| Formula | Case | Theory | Remark | Result |
|---|---|---|---|---|
| elementary step SiH2OC(CH3)(CHC(CH3)(O))(ads) → acac(ads) + SiH2(ads) on the Ru(0001) surface | acac: acetylacetonate | harmonic transition-state theory on RPBE//rev-vdW-DF2 | - | log10 of the forward rate constant in s⁻¹ (200 °C) 9.1; log10 of the forward rate constant in s⁻¹ (300 °C) 10.0; log10 of the forward rate constant in s⁻¹ (400 °C) 10.6; log10 of the backward rate constant in s⁻¹ (300 °C, per site at unit coverages) 8.7 |
| step with initial state cyclo[C(C)CCHCHCHCH]* and final state CCHCHCHCHCC* on Mo (110) | - | harmonic transition-state theory on rev-vdW-DF2 | this method missed its lab check on barriers | log10 of the forward rate constant in s⁻¹ (200 °C) 3.9; log10 of the forward rate constant in s⁻¹ (300 °C) 5.6; log10 of the forward rate constant in s⁻¹ (400 °C) 6.7; log10 of the backward rate constant in s⁻¹ (300 °C) -1.1 |